crystal & symmetry & theory & remark & ratio of bulk modulus to shear modulus & P-wave velocity V_P [km s⁻¹] & shear wave velocity [km s⁻¹] & v_m [km s⁻¹] & θ_D [K] & minimum phonon thermal conductivity [W/(m·K)] \\
\hline
Nb4MoRh5 & Pmmm & r2SCAN & metallic, and in good metals electrons carry most of the heat & 2.75 & 5.86 & 2.90 & 3.26 & 390 & 1.0 \\
Ca2Ir4Ge3Sb & P-4m2 & r2SCAN & metallic, and in good metals electrons carry most of the heat & 3.38 & 4.35 & 2.01 & 2.26 & 253 & 0.66 \\
Ca2Pd4InSb3 & P-4m2 & r2SCAN & metallic, and in good metals electrons carry most of the heat & 4.55 & 3.86 & 1.59 & 1.80 & 191 & 0.50 \\
MgPdPt2O6 & Cmmm & r2SCAN & - & 2.86 & 5.75 & 2.81 & 3.16 & 421 & 1.3 \\
SrMgGe & P4/nmm & r2SCAN & - & 1.31 & 4.76 & 2.93 & 3.23 & 324 & 0.67 \\
Am2O2Br & C2/m & r2SCAN & - & 2.59 & 3.03 & 1.53 & 1.71 & 185 & 0.44 \\
CuSbTe & Pnma & r2SCAN+rVV10 & - & 2.36 & 3.72 & 1.94 & 2.17 & 213 & 0.46 \\
Zn2NiSeO6 & C2/c & r2SCAN+U & - & 2.75 & 6.52 & 3.23 & 3.62 & 492 & 1.5 \\